{"compound": "Ba3MgTa2Se9", "space_group": "P-3m1", "method": "r²SCAN", "remark": "doubtful: the gap is so narrow that the bands may be inverted", "harmonic average of the effective mass of holes over crystal directions [m_0]": 0.472}